| compound | method | remark | thermodynamic threshold energy at 0 K [eV] |
|---|---|---|---|
| gas-phase dissociative ionization e⁻ + BMe(NMe2) → BMe⁺ + NMe2 + 2 e⁻ | PBE0-D3(BJ)//ωB97X-D3(BJ) | not checked against measurements | 12.86 |
| gas-phase dissociative attachment (e + CoCl2(OH) → OH⁻ + CoCl2) | PBE0-D3(BJ)//ωB97X-D3(BJ) | not checked against measurements | 0.37 |
| gas-phase dissociative ionization e⁻ + PO(OMe)2 → PO(OMe)⁺ + OCH3 + 2 e⁻ | PBE0-D3(BJ)//ωB97X-D3(BJ) | not checked against measurements | 12.23 |
| the gas-phase dissociative ionization e⁻ + GeH3(OiPr) → GeH2(OiPr) + H⁺ + 2 e⁻ | CCSD(T)//ωB97X-D3(BJ) | not checked against measurements | 17.13 |